Crystal  Space group  Case  Functional  Ionization energy [eV]
TaInMg$_{2}$O$_{6}$  R3  (11-20) face, 2 O termination above O, from the bulk band edges  DFT-HSE06  8.35
C$_{8}$H$_{8}$Cu$_{2}$N$_{8}$  P2$_{1}$/c  (011) face, Cu (out of Cu$_{2}$C$_{2}$N) termination above C, N, N$_{2}$H, H, CuC$_{2}$N (out of Cu$_{2}$C$_{2}$N) and N, from the bulk band edges  r2SCAN+rVV10  5.14